Computed values

r2SCAN+U+rVV10 predicts that MoSe<sub>6</sub>ICl<sub>6</sub> (space group #2) has a hole mass (at 16° from [10−1]) of 0.96 m_e, a hole mass (at 13° from [101]) of 2.8 m_e and a hole mass (at 17° from b) of 5.5 m_e.
r²SCAN predicts that CaMgSe2 (space group P4/mmm) has a hole mass (in the ab plane) of 0.82 m_e and a hole mass (along c) of 0.93 m_e.
r2SCAN+rVV10 predicts that K<sub>3</sub>Pm<sub>2</sub>TbSe<sub>6</sub> (space group #12) has a hole mass (along b) of 0.52 m_e, a hole mass (along a) of 0.52 m_e and a hole mass (normal to the ab plane) of 2.8 m_e.
r2SCAN+rVV10 gives C<sub>27</sub>H<sub>20</sub>Br<sub>2</sub>O<sub>3</sub> (space group #1) a hole mass (at 14° from [110]) of 9.2 m_e and a hole mass (at 16° from [1−10]) of 12 m_e.
r²SCAN predicts that Li2PdTeO6 (space group R3) has a hole mass (in the ab plane) of 4.1 m_e and a hole mass (along c) of 5.9 m_e.
r²SCAN gives RbTlHg<sub>2</sub>F<sub>8</sub> (space group #10) a hole mass (along b) of 2.3 m_e, a hole mass (at 3° from [101]) of 7.1 m_e and a hole mass (at 24° from [10−1]) of 27 m_e.
r2SCAN+rVV10 predicts that RbSeH·H2O (space group Cmc21) has a hole mass (along a) of 1.3 m_e, a hole mass (along c) of 2.5 m_e and a hole mass (along b) of 12 m_e.
r2SCAN+rVV10 predicts that Tl3CuO2 (space group Pnnm) has a hole mass (along b) of 0.26 m_e, a hole mass (along a) of 0.73 m_e and a hole mass (along c) of 1.9 m_e.
r2SCAN+rVV10 predicts that CsRbPb<sub>2</sub>Sb<sub>2</sub> (space group #156) has a hole mass (in the ab plane) of 0.41 m_e and a hole mass (along c) of 0.31 m_e.
r²SCAN gives K<sub>4</sub>As<sub>2</sub>O<sub>5</sub> (space group #8) a hole mass (at 19° from a) of 4.1 m_e, a hole mass (at 19° from the normal to the ab plane) of 7.2 m_e and a hole mass (along b) of 8.9 m_e.
r²SCAN gives Ba<sub>2</sub>SrB<sub>6</sub>O<sub>12</sub> (space group #167) a hole mass (in the ab plane) of 2.0 m_e.
r2SCAN+U gives Na<sub>5</sub>FeF<sub>8</sub> (space group #65) a hole mass (along c) of 12 m_e and a hole mass (along a) of 17 m_e.
r²SCAN gives ordered Sr<sub>0.8</sub>Ca<sub>0.2</sub>H<sub>2</sub> (space group #166) a hole mass (in the ab plane) of 0.39 m_e and a hole mass (along c) of 0.44 m_e.
r²SCAN gives Ba2TmCu3O6 (space group P4/mmm) a hole mass (in the ab plane) of 2.1 m_e.
r²SCAN predicts that AcBeAlO<sub>4</sub> (space group #82) has a hole mass (in the ab plane) of 1.5 m_e and a hole mass (along c) of 3.6 m_e.
r2SCAN+rVV10 predicts that C<sub>6</sub>H<sub>7</sub>NO<sub>3</sub> (space group #11) has a hole mass (along b) of 1.5 m_e and a hole mass (along a) of 2.6 m_e.
r2SCAN+rVV10 gives Rb<sub>2</sub>Sn<sub>2</sub>SeS<sub>2</sub> (space group #12) a hole mass (along b) of 0.42 m_e, a hole mass (at 2° from [10−1]) of 0.67 m_e and a hole mass (at 18° from [101]) of 1.1 m_e.
r²SCAN predicts that Cd<sub>7</sub>P<sub>10</sub> (space group #43) has a hole mass (along a) of 0.52 m_e, a hole mass (along b) of 0.83 m_e and a hole mass (along c) of 0.89 m_e.
r2SCAN+rVV10 gives Sr3AsP2 (space group P-62m) a hole mass (in the ab plane) of 0.87 m_e and a hole mass (along c) of 0.45 m_e.
r2SCAN+U predicts that CsAcMo<sub>2</sub>O<sub>7</sub> (space group #123) has a hole mass (in the ab plane) of 1.5 m_e.
r2SCAN+U predicts that Cr2UVO8 (space group Cmmm) has a hole mass (along c) of 1.5 m_e, a hole mass (along b) of 1.9 m_e and a hole mass (along a) of 4.5 m_e.
r2SCAN+rVV10 predicts that Cs<sub>2</sub>Ag<sub>2</sub>CaCl<sub>6</sub> (space group #12) has a hole mass (along b) of 1.2 m_e, a hole mass (at 15° from a) of 1.7 m_e and a hole mass (at 15° from the normal to the ab plane) of 11 m_e.
r2SCAN+U predicts that Ni4B2S6O25 (space group P-3) has a hole mass (in the ab plane) of 10 m_e and a hole mass (along c) of 19 m_e.
r2SCAN+rVV10 gives RuBr4 (space group Cmmm) a hole mass (along c) of 2.4 m_e, a hole mass (along a) of 3.1 m_e and a hole mass (along b) of 9.5 m_e.